{"compound": "tetragonal CaMg9Zn2 intermetallic", "space_group": "I41/amd, tetragonal", "method": "r2SCAN meta-GGA", "unscreened plasma energy of free electrons [eV]": 3.46, "least unscreened plasma energy over polarisations [eV]": 3.05, "lowest plasmon [eV]": 10.74, "plasmonic quality −ε1/ε2 at 633 nm": 1.3, "sunlight absorbed by an opaque piece [%]": 20, "daylight through a 10 nm film [%]": 19}
{"compound": "hexagonal Zr5Ir3 intermetallic", "space_group": "P63/mcm, hexagonal", "method": "r2SCAN meta-GGA", "unscreened plasma energy of free electrons [eV]": 2.80, "least unscreened plasma energy over polarisations [eV]": 2.03, "plasmonic quality −ε1/ε2 at 633 nm": 0.04, "sunlight absorbed by an opaque piece [%]": 40, "daylight through a 10 nm film [%]": 19, "mean interband ε2 from 800 to 2500 nm": 44}
{"compound": "La8Al2Ge", "space_group": "C2/m", "method": "r2SCAN meta-GGA", "unscreened plasma energy of free electrons [eV]": 2.18, "least unscreened plasma energy over polarisations [eV]": 1.81, "lowest plasmon [eV]": 11.59, "plasmonic quality −ε1/ε2 at 633 nm": 0.27, "sunlight absorbed by an opaque piece [%]": 36, "daylight through a 10 nm film [%]": 20}
{"compound": "Sn3Se4", "space_group": "R-3m", "method": "r2SCAN+rVV10", "unscreened plasma energy of free electrons [eV]": 2.51, "least unscreened plasma energy over polarisations [eV]": 1.70, "lowest plasmon [eV]": 1.29, "width of clear window above plasmon [eV]": 0.00, "sunlight absorbed by an opaque piece [%]": 54, "daylight through a 10 nm film [%]": 30}
{"compound": "orthorhombic SrNi2Si2 (strontium nickel silicide)", "space_group": "Cmcm, orthorhombic", "method": "r2SCAN meta-GGA", "unscreened plasma energy of free electrons [eV]": 3.81, "least unscreened plasma energy over polarisations [eV]": 3.60, "lowest plasmon [eV]": 14.47, "plasmonic quality −ε1/ε2 at 633 nm": 0.13, "sunlight absorbed by an opaque piece [%]": 49, "daylight through a 10 nm film [%]": 34}
{"compound": "orthorhombic Fe2MnGa intermetallic", "space_group": "Immm, orthorhombic", "method": "r2SCAN meta-GGA", "unscreened plasma energy of free electrons [eV]": 5.52, "least unscreened plasma energy over polarisations [eV]": 5.44, "lowest plasmon [eV]": 17.05, "plasmonic quality −ε1/ε2 at 633 nm": 0.23, "sunlight absorbed by an opaque piece [%]": 39, "daylight through a 10 nm film [%]": 30}
{"compound": "rhombohedral AuHg3Br (gold mercury bromide)", "space_group": "R-3m, rhombohedral", "method": "r2SCAN+rVV10", "unscreened plasma energy of free electrons [eV]": 4.20, "least unscreened plasma energy over polarisations [eV]": 3.83, "sunlight absorbed by an opaque piece [%]": 54, "daylight through a 10 nm film [%]": 36, "width of hyperbolic range [eV]": 0.08, "mean interband ε2 from 800 to 2500 nm": 7.7}
{"compound": "cubic CoNiP (cobalt nickel phosphide)", "space_group": "F-43m, cubic", "method": "r2SCAN meta-GGA", "unscreened plasma energy of free electrons [eV]": 4.74, "plasmonic quality −ε1/ε2 at 633 nm": 0.27, "sunlight absorbed by an opaque piece [%]": 41, "daylight through a 10 nm film [%]": 30, "mean interband ε2 from 800 to 2500 nm": 31}